We ran r²SCAN+rVV10 on the reaction Ru(C6H6)(chd) → C12H13Ru* + H* (by C-H scission; Ru(C6H6)(chd) = (benzene)(1,3-cyclohexadiene)ruthenium) at a full inhibitor layer of (dimethylamino)trimethylsilane (bound by SiMe3(NMe2) → SiC5H14N* + ½ H2; 1.9 per nm²), less one molecule per cell, on clean ruthenium (0001) surface (1.57 nm² periodic slab model) and found that its Bader charge of the reacting Ru atom at the transition state is 0.08 e, its Bader charge of the reacting C atom at the transition state is -0.29 e and its Bader charge of the reacting H atom at the transition state is -0.04 e.

When Ga on the Al site (Ga_Al) in corundum (Al2O3) (charge -1, spin 1/2, about C3 symmetry, nucleus: Al with 6 O at 1.81 to 1.99 Å, 3.67 Å from the atom with the most spin, mean of 3 alike) is calculated with HSE06 (remark: this charge is never the stable one), the quadrupole coupling eQVzz/h of ²⁷Al is -3.96 MHz, the field-gradient asymmetry η is 0.69, the net spin on the atom (in its Voronoi cell) is 0.002 electrons, the net s spin on the atom (in its PAW sphere) is 0.001 electrons and the net p spin on the atom (in its PAW sphere) is 0.001 electrons.

We ran HSE06 on an adatom of O on free-standing monolayer WSe2 (2H) under 2% biaxial compression and found that its most stable charge with Fermi level in mid gap is 0.00 e and its only stable charge is 0.00 e.

We ran rev-vdW-DF2 on an ordered monolayer of the carboxylic acid C3H6O2 (R-COOH → RCOO* + H*, R = ethyl, H* on a surface anion) on (-111) face of bare monoclinic ZrO2 (remark: not checked against measurements; a small difference, which magnifies errors) and found that its reaction energy per added molecule (on going from 2.25 to 4.51 per nm², negative if favourable) is -1.5 eV.

We ran ωB97M-V//ωB97X-D3(BJ) on the gas-phase dissociation Nb(OH)2⁻ → Nb(OH)⁻ + OH (remark: not checked against measurements) and found that its dissociation energy at 0 K is 5.28 eV.

We ran RPBE on atomic chlorine adsorbate on unpassivated RuO2(110) (coverage of 0.85 nm⁻²) (remark: the same calculation in r2SCAN+rVV10 missed its lab check; the slab's magnetism is unchecked) and found that its adsorption energy (negative if bound) is -2.43 eV and its adsorption energy (against half a free Cl2 molecule) is -1.13 eV.

We ran HSE06 on In on the Al site (In_Al) in YAG (Y3Al5O12) (space group Ia-3d, no. 230) (lattice site of multiplicity 16 and Wyckoff letter a, bonded to 6 O, bond lengths averaging 1.92 Å) (remark: this charge state isn't settled) and found that its distance from the In atom to its nearest neighbour, O (charge +1) is 2.10 Å, its displacement of the In atom from the lattice site (charge +1) is 0.04 Å, its distance from the In atom to its nearest neighbour, O (charge 0) is 2.11 Å and its displacement of the In atom from the lattice site (charge 0) is 0.00 Å.

We ran harmonic transition-state theory on r²SCAN+rVV10//rev-vdW-DF2 on F* + H2* → HF* + H* on PtSi(011) (Si termination, cell axes b < a < c) (remark: the same calculation in rev-vdW-DF2 missed its lab check on barriers) and found that its log10 of the forward rate constant in s⁻¹ (200 °C, per site at unit coverages) is -7.5, its log10 of the forward rate constant in s⁻¹ (300 °C, per site at unit coverages) is -4.5, its log10 of the forward rate constant in s⁻¹ (400 °C, per site at unit coverages) is -2.5 and its log10 of the backward rate constant in s⁻¹ (300 °C, per site at unit coverages) is 6.3.

We ran r²SCAN on a Zn atom (bonded to 3 O and 1 H; to 4 O without the defect; 1.88 Å from the defect) at an O vacancy holding one H (charge +1; as H on metal; the missing O was bonded to 1 In, 1 Ga and 2 Zn; nearest metals Zn at 1.9 Å, Ga at 1.9 Å, In at 2.2 Å, Zn at 2.4 Å and In at 3.4 Å) in amorphous In-Ga-Zn oxide (In:Ga:Zn = 1:1:2) (remark: such values missed their lab check; a learned potential made the glass) and found that its quadrupole coupling C_Q of ⁶⁷Zn is 30.7 MHz and its field-gradient asymmetry η is 0.89.

We ran harmonic transition-state theory on rev-vdW-DF2 on the reaction Mo(NH3)Cl4* → MoCl4* + NH3* on Mo/N-terminated β-Mo2N(001) (remark: this method missed its lab check on barriers; only an estimate, as no saddle converged) and found that its log10 of the forward rate constant in s⁻¹ (200 °C) is 2.9, its log10 of the forward rate constant in s⁻¹ (300 °C) is 5.0 and its log10 of the forward rate constant in s⁻¹ (400 °C) is 6.5.

When Y on the Ga site (Y_Ga) in GaN (1 × 10²⁰ neutral defects per cubic centimeter) is calculated with PBEsol (partly with r²SCAN force constants) + T-matrix and Boltzmann transport (remark: the same calculation in r2SCAN missed its lab check; from a small supercell, whose images affect the defect strongly), the mean phonon-defect scattering rate from the force-constant change alone (1 THz) is 0.18 ns⁻¹, the mean phonon-defect scattering rate from the force-constant change alone (1.5 THz) is 1.0 ns⁻¹, the mean phonon-defect scattering rate from the force-constant change alone (2 THz) is 4.0 ns⁻¹, the mean phonon-defect scattering rate from the force-constant change alone (3 THz) is 55 ns⁻¹, the mean phonon-defect scattering rate from the force-constant change alone (4 THz) is 73 ns⁻¹ and the mean phonon-defect scattering rate from the force-constant change alone (6 THz) is 18 ns⁻¹.

We ran transition-state theory on optB88-vdW//r²SCAN+rVV10 on MoCl5 adsorbed on a full inhibitor layer of 3-hexyne (bound by hexyne → C6H9* + ½ H2; 3.3 per nm²) on clean molybdenum (110) surface (1.54 nm² periodic slab model) (remark: not checked against measurements; each molecule is taken to wait as the bound ion; the adsorbed precursor is ionized, so this holds only at about one per cell; with estimated vibrations) and found that its Arrhenius activation energy of molecular desorption (400 °C) is 1.38 eV, its log10 of the rate constant of molecular desorption in s⁻¹ (250 °C) is 3.5, its log10 of the rate constant of molecular desorption in s⁻¹ (400 °C) is 6.5 and its log10 of the rate constant of molecular desorption in s⁻¹ (550 °C) is 8.4.

When the gas-phase reaction between YCl3 and SiH2 yielding the insertion product Y(SiH2Cl)Cl2 is calculated with ωB97M-V//ωB97X-D3(BJ) (remark: this method missed its lab check on transition metals' reaction enthalpies; the bond is only partly broken in the product), the reaction enthalpy at 298 K is -154.7 kJ/mol, the Gibbs energy of reaction at 100 °C and 1 bar is -99.3 kJ/mol, the Gibbs energy of reaction at 200 °C and 1 bar is -84.1 kJ/mol, the Gibbs energy of reaction at 300 °C and 1 bar is -69.1 kJ/mol and the Gibbs energy of reaction at 400 °C and 1 bar is -54.2 kJ/mol.

We ran r²SCAN on HSE06 geometries on the As–P complex (As_Si–P_Si) in alpha-quartz SiO2 (charge +1, spin 1/2, about C1 symmetry, nucleus: As with 4 O at 1.72 to 2.01 Å, part of the defect and with the most spin) (remark: this charge is never the stable one; the isotropic part lacks core polarization; in a test radical the isotropic part was over 25% off the all-electron value) and found that its isotropic ⁷⁵As hyperfine coupling a is 4399 MHz and its axial ⁷⁵As hyperfine coupling b (A∥ = a + 2b) is 88.6 MHz.

When Ag_1 on clean GaAs(110) (adsorbed without reacting with the surface) is calculated with HSE06+D3(BJ)//r²SCAN+rVV10 (remark: the same calculation in r2SCAN+rVV10 missed its lab check), the binding energy against the free atom (positive if bound) is 1.75 eV.

We ran r²SCAN on Mg-V co-doped wurtzite AlN with 4.17% Mg and 2.08% V on the cation sites (0 GPa, Al45Mg2VN48 quasirandom supercell, single configuration) (remark: not checked against measurements) and found that its lattice constant a is 3.120 Å and its lattice constant c is 4.987 Å.